First-principles data

bare NiSi(010), in the setting Pnma, whose b is the shortest axis, B atom (bonded to 3 Cl, and to Si of the surface) of intact adsorbed BCl3, coverage 0.89 per nm² by RPBE ΔSCF on r2SCAN+rVV10 geometries (remark: its lab check passed, but had no case like this; the thin slab distorts; the surface is metastable, as it has a lower form; at best metastable, as a reacted form is lower) => BE(B 1s) relative to the Fermi edge with single-line experimental calibration 191.53 eV
bare Mo(110), B atom (in B2H5; bonded to 3 H and B, and to 2 Mo of the surface) of reacted B2H6 (split into B2H5 (on Mo) and H (on Mo)), coverage 0.89 per nm² by r2SCAN ΔSCF on r2SCAN+rVV10 geometries (remark: its lab check passed, but had no case like this; other products may be lower) => BE(B 1s) relative to the Fermi edge with single-line experimental calibration 188.62 eV
OH-terminated α-cristobalite SiO₂(101) bearing 4.9 single Si–OH groups per square nanometer, B atom (in C6H19BHfN3O2; bonded to 2 O, and to O of the surface) of the adsorbed product of the step B-O-H* + Hf(NMe2)4 → B-O-Hf(NMe2)3* + HNMe2 (earlier: BCl3 binds at O-H and loses Cl as HCl, then H2O replaces the grafted group's Cl with OH, releasing HCl (twice)), coverage 0.61 per nm² by HSE06 ΔSCF on r2SCAN+rVV10 geometries (remark: its lab check passed, but had no case like this; the product may have lower forms; less sure, as electrons probably drifted into a level that the hole pulls down) => B 1s binding energy (referenced to the vacuum level of the adsorbate-free surface, calibrated to one measured line) 198.26 eV
clean NiAl(110) surface, B atom (bonded to 3 H, and to 2 Ni and Al of the surface) of intact adsorbed BH3, coverage 1.08 per nm² by PBEsol ΔSCF on r2SCAN+rVV10 geometries (remark: its lab check passed, but had no case like this) => BE(B 1s) relative to the Fermi edge with single-line experimental calibration 188.37 eV
bare β-Si₃N₄ (0001) surface, B atom (in BCl2; bonded to 2 Cl, and to N of the surface) of reacted BCl3 (split into BCl2 (on N and Si) and Cl (on Si)), coverage 0.67 per nm² by HSE06 ΔSCF on r2SCAN+rVV10 geometries (remark: its lab check passed, but had no case like this; the surface is metastable, as it has a lower form; other products may be lower; less sure, as electrons probably drifted into a level that the hole pulls down) => B 1s binding energy (referenced to the vacuum level of the adsorbate-free surface, calibrated to one measured line) 198.82 eV
bare amorphous InGaZnO4, B atom (bonded to 3 Cl, and to O of the surface) of intact adsorbed BCl3, coverage 0.86 per nm² by PBEsol ΔSCF on r2SCAN+rVV10 geometries (remark: its lab check passed, but had no case like this; one small patch, and a learned potential made the glass; partly dissociated, with a bond stretched by over 18%; at best metastable, as a reacted form is lower) => B 1s binding energy (referenced to the vacuum level of the adsorbate-free surface, calibrated to one measured line) 198.87 eV
bare W(110) surface, B atom (in BH3; bonded to 3 H, and to 3 W of the surface) of reacted B2H6 (split into BH3 (on W), BH2 (on W) and H (on W)), coverage 0.88 per nm² by RPBE ΔSCF on r2SCAN+rVV10 geometries (remark: its lab check passed, but had no case like this; other products may be lower) => BE(B 1s) relative to the Fermi edge with single-line experimental calibration 189.25 eV
clean RuAl(110) surface, B atom (in B2H4; bonded to 2 H and B, and to 2 Ru of the surface) of reacted B2H6 (split into B2H4 (on Ru) and 2 × H (on Ru)), coverage 1.00 per nm² by r2SCAN ΔSCF on r2SCAN+rVV10 geometries (remark: its lab check passed, but had no case like this; other products may be lower) => BE(B 1s) relative to the Fermi edge with single-line experimental calibration 189.34 eV
surface-hydroxylated (0001) α-Al₂O₃ (areal density of bridging OH = 15.3 nm⁻²), B atom (bonded to 3 H, and to O of the surface) of intact adsorbed BH3, coverage 0.73 per nm² by r2SCAN ΔSCF on r2SCAN+rVV10 geometries (remark: its lab check passed, but had no case like this) => B 1s binding energy (referenced to the vacuum level of the adsorbate-free surface, calibrated to one measured line) 193.26 eV
clean m-HfO₂(1̄11), B atom (in B2H6; bonded to 3 H, and to O of the surface) of reacted B2H6 (rearranged), coverage 0.76 per nm² by PBEsol ΔSCF on r2SCAN+rVV10 geometries (remark: its lab check passed, but had no case like this; other products may be lower) => B 1s binding energy (referenced to the vacuum level of the adsorbate-free surface, calibrated to one measured line) 195.83 eV
clean TiN(100) surface, B atom (bonded to 3 Cl, and to N of the surface) of intact adsorbed BCl3, coverage 0.86 per nm² by r2SCAN ΔSCF on r2SCAN+rVV10 geometries (remark: its lab check passed, but had no case like this) => BE(B 1s) relative to the Fermi edge with single-line experimental calibration 192.93 eV
bare cubic TaN(100), distorted, B atom (in B2H6; bonded to 4 H, and to Ta of the surface) of reacted B2H6 (rearranged), coverage 0.65 per nm² by PBEsol ΔSCF on r2SCAN+rVV10 geometries (remark: its lab check passed, but had no case like this; the thin slab distorts; the surface is metastable, as it has a lower form; the slab is probably too thin, so it may be 0.4 eV off; other products may be lower) => BE(B 1s) relative to the Fermi edge with single-line experimental calibration 189.67 eV
p(2×2) asymmetric-dimer reconstruction of clean Si(100), B atom (bonded to 3 C, and to Si of the surface) of intact adsorbed BMe3, coverage 0.85 per nm² by PBEsol ΔSCF on r2SCAN+rVV10 geometries (remark: its lab check passed, but had no case like this; at best metastable, as a reacted form is lower) => B 1s binding energy (referenced to the vacuum level of the adsorbate-free surface, calibrated to one measured line) 192.37 eV
bare Cu(111), B atom (bonded to 3 H, and to 3 Cu of the surface) of intact adsorbed BH3, coverage 1.14 per nm² by RPBE ΔSCF on r2SCAN+rVV10 geometries (remark: its lab check passed, but had no case like this) => BE(B 1s) relative to the Fermi edge with single-line experimental calibration 188.21 eV
orthorhombic-phase Hf₀.₅Zr₀.₅O₂ with TiN(111) top and bottom electrodes and 5.6 O atoms added per nm², added B atom (bonded to 1 O at 1.49 Å, 3 Ti at 2.18 to 2.31 Å and 1 Hf at 2.36 Å; 1.6 Å into the orthorhombic Hf0.5Zr0.5O2 from the electrode's outer plane that the polarization points towards) at interstitial B (1.6 Å into the orthorhombic Hf0.5Zr0.5O2 from the electrode's outer plane that the polarization points towards) in a stack by r2SCAN ΔSCF (remark: atoms' shifts narrowly missed their lab check; one small model of the interface; the oxide has a head-to-head domain wall; includes a wider rearrangement of the stack; atoms move off their sites; the oxide's binding energies are probably too high) => B 1s XPS peak position in binding energy (EF = 0, calibrated to one measured peak) 188.12 eV
h-BN on monolayer WSe2, mean line of the regular B atoms inside the h-BN in a stack by PBEsol ΔSCF on HSE06+D3(BJ) geometries (remark: one small model of the interface) => core-level B 1s binding energy (from the valence band maximum of monolayer WSe2, calibrated to one measured line) 190.39 eV
gaseous diborane (B2H6), B atom (bonded to 4 H and B; one of 2 alike), isolated molecule by RPBE ΔSCF on r2SCAN+rVV10 geometries => EB(B 1s) (E_vac = 0, calibrated to one experimental line) 197.10 eV, XPS chemical shift of B 1s vs. B bonded to 3 Cl in BCl₃(g) -2.88 eV
Ir(111) surface with a 1/4 ML (2×2) oxygen overlayer in fcc hollow sites, B atom (in B2H4; bonded to 2 H and B, and to O and Ir of the surface) of reacted B2H6 (split into B2H4 (on Ir and O) and 2 × H (on Ir)), coverage 0.98 per nm² by r2SCAN ΔSCF on r2SCAN+rVV10 geometries (remark: its lab check passed, but had no case like this; other products may be lower) => BE(B 1s) relative to the Fermi edge with single-line experimental calibration 189.86 eV
gaseous triethylborane (BEt3), B atom (bonded to 3 C), isolated molecule by HSE06 ΔSCF on r2SCAN+rVV10 geometries => EB(B 1s) (E_vac = 0, calibrated to one experimental line) 195.27 eV, XPS chemical shift of B 1s vs. B bonded to 3 Cl in BCl₃(g) -4.71 eV
clean (001)-oriented C54 TiSi₂ surface, B atom (in B2H6; bonded to 3 H, and to Si and Ti of the surface) of reacted B2H6 (rearranged), coverage 0.64 per nm² by PBEsol ΔSCF on r2SCAN+rVV10 geometries (remark: its lab check passed, but had no case like this; the thin slab distorts; the surface is metastable, as it has a lower form; other products may be lower) => BE(B 1s) relative to the Fermi edge with single-line experimental calibration 189.09 eV
Ru(0001), with a quarter layer of O in hcp hollows (2×2), B atom (in BH2; bonded to 2 H, and to O and 3 Ru of the surface) of reacted BH3 (split into BH2 (on O and Ru) and H (on Ru)), coverage 0.99 per nm² by r2SCAN ΔSCF on r2SCAN+rVV10 geometries (remark: its lab check passed, but had no case like this; other products may be lower) => BE(B 1s) relative to the Fermi edge with single-line experimental calibration 189.66 eV
bare Al(111), B atom (bonded to 3 Cl, and to Al of the surface) of intact adsorbed BCl3, coverage 0.91 per nm² by PBEsol ΔSCF on r2SCAN+rVV10 geometries (remark: its lab check passed, but had no case like this) => BE(B 1s) relative to the Fermi edge with single-line experimental calibration 191.35 eV